compound  space group  method  remark  mixing energy relative to Au3AgZn2 and Au3LiZn2 in the P4/mmm structure [meV atom⁻¹]
Au-Li-Ag-Zn compound Au6LiAgZn4  #139  mBEEF  doubtful: it includes the strain energy of another functional's geometry  -0.311